Si(001)-(2×1):H surface (termination intact outside the sites involved), band of the antisymmetric Ge-H stretch of GeH3 bonded to Ge (4 modes per cell) at the reacting site after the step Ge2H6(g) → GeH3* + GeH3* (at the two atoms of one dimer (bare Ge and bare Ge)), in-plane cell area of 2.4 nm² by rev-vdW-DF2 (remark: the product may have lower forms) → mean harmonic wavenumber weighted by IR intensity 2065 cm-1